## NbTi3O8 (P2/m), +1% biaxial strain in the (010) plane
r²SCAN+rVV10 results
remark: doubtful
electronic DOS in a window of about ±0.4 eV centered on the Fermi energy: 0.293 states/eV per atom

## rhombohedral CoAg (R-3m, No. 166), ferromagnetic (11-20) sheets with alternating magnetization
DFT (PBEsol) results
electronic DOS in a window of about ±0.4 eV centered on the Fermi energy: 1.532 states/eV per atom
largest atomic spin magnetic moment: 1.439 μ_B
total energy with respect to the ferromagnetically initialised solution: 177.8 meV per Co atom

## trigonal VSn3S7Se (P3m1, No. 156), biaxially strained by +2% in the (0001) plane
DFT-LDA results
electronic DOS in a window of about ±0.4 eV centered on the Fermi energy: 0.317 states/eV per atom
spin polarization near EF: 69.47 %
largest atomic spin magnetic moment: 1.616 μ_B

## trigonal Ti2HfCN2 (P3m1, No. 156), uniaxial [0001] strain of +2%
DFT (PBE) results
electronic DOS in a window of about ±0.4 eV centered on the Fermi energy: 0.349 states/eV per atom
energy difference ΔE with respect to the unstrained lattice: 5.255 meV per atom
σ_uniaxial (tensile > 0): 7.803 GPa

## monoclinic iron(II) chloride (C2/m, No. 12)
DFT (PBEsol) results
remark: not the ground state; doubtful
electronic DOS in a window of about ±0.4 eV centered on the Fermi energy: 1.009 states/eV per atom

## tetragonal MnFe6Co (I4/mmm, No. 139)
r²SCAN+rVV10 results
electronic DOS in a window of about ±0.4 eV centered on the Fermi energy: 0.721 states/eV per atom
spin polarization near EF: -52.37 %
largest atomic spin magnetic moment: 3.215 μ_B

## tetragonal Nb2MoRu9 (P4/mmm, No. 123)
DFT (PBEsol) results
electronic DOS in a window of about ±0.4 eV centered on the Fermi energy: 1.040 states/eV per atom

## HfZrN2 (P3m1)
revPBE results
electronic DOS in a window of about ±0.4 eV centered on the Fermi energy: 0.266 states/eV per atom

## rhombohedral RuCo2Ni2Si10 (R3m, No. 160), biaxially strained by +3.6% in the (0001) plane
r2SCAN meta-GGA results
electronic DOS in a window of about ±0.4 eV centered on the Fermi energy: 0.306 states/eV per atom

## perovskite calcium ruthenium trioxide, uniaxial [100] strain of -1.6%
DFT (PBEsol) results
electronic DOS in a window of about ±0.4 eV centered on the Fermi energy: 0.668 states/eV per atom
spin polarization near EF: -13.04 %
largest atomic spin magnetic moment: 0.634 μ_B
energy difference ΔE with respect to the unstrained lattice: 1.471 meV per atom
σ_uniaxial (tensile > 0): -2.554 GPa

## monoclinic ordered NiGe0.125Si0.875 (Pm, No. 6), +2% biaxial strain parallel to (100), zero out-of-plane strain
DFT (PBEsol) results
electronic DOS in a window of about ±0.4 eV centered on the Fermi energy: 0.284 states/eV per atom
energy difference ΔE with respect to the unstrained lattice: 12.20 meV per atom
average in-plane stress (tensile positive): 7.776 GPa

## hexagonal HfAg3 (P6_3/mmc, No. 194)
LDA (VWN) results
electronic DOS in a window of about ±0.4 eV centered on the Fermi energy: 0.946 states/eV per atom